{"compound": "Mo(110), with half a layer of O in threefold hollows (2×1)", "system": "surface Mo atom (bonded to O and 10 Mo, and to C of the adsorbate; 1.0 Å below the adsorbate-free surface's top heavy atom) beside reacted GaEt3 (split into C4H10Ga (on O) and C2H5 (on Mo)), coverage 0.89 per nm²", "method": "PBEsol ΔSCF on r²SCAN+rVV10 geometries", "remark": "its lab check passed, but had no case like this; other products may be lower", "molybdenum 3d5/2 electron binding energy below the Fermi level after calibration against a single experimental peak [eV]": 228.12, "ΔEB(Mo 3d5/2) relative to the substrate line [eV]": 0.23}